{"compound": "Mn₂FeTaO₆", "space_group": "#146", "method": "r²SCAN+U", "density [g/cm³]": 6.49, "E_compound − E_competing phases [meV atom⁻¹]": 7}
{"compound": "MnZnGa", "space_group": "P63/mmc", "method": "DFT (r2SCAN)", "density [g/cm³]": 7.23, "E_compound − E_competing phases [meV atom⁻¹]": 51, "energy of cohesion [eV per atom]": 2.63, "density of states at the Fermi energy [per eV per atom]": 0.39}